Q: What does r²SCAN+rVV10//rev-vdW-DF2 give for the reaction Mo((CH3)3CN)2(N(CH3)2)2(g) + 3 CH3CH(CH3)OH(g) → Mo(s) + 3 CH3C(CH3)O(g) + 4 CH3NCH2(g) + 4 CH4(g) (remark: this method missed its lab check, putting depositions too far uphill)?
A: The electronic reaction energy is 4.53 eV, the reaction free energy with each gas at 1 bar (200 °C) is -1.53 eV, the reaction free energy with each gas at 1 bar (300 °C) is -2.64 eV and the reaction free energy with each gas at 1 bar (400 °C) is -3.73 eV.

Q: What does rev-vdW-DF2 give for the reaction Ru(PhEt)(chd)(g) → Ru(s) + PhEt(g) + C6H6(g) + H2(g) (PhEt: ethylbenzene, chd: 1,3-cyclohexadiene) (remark: this method missed its lab check, putting depositions too far uphill)?
A: The electronic reaction energy is -0.99 eV, the reaction free energy with each gas at 1 bar (200 °C) is -2.66 eV, the reaction free energy with each gas at 1 bar (300 °C) is -2.96 eV and the reaction free energy with each gas at 1 bar (400 °C) is -3.27 eV.